First-principles data

## Ir2Ti3Zr3 (R32)
r2SCAN meta-GGA results
atomic volume: 17.8 Å^3/atom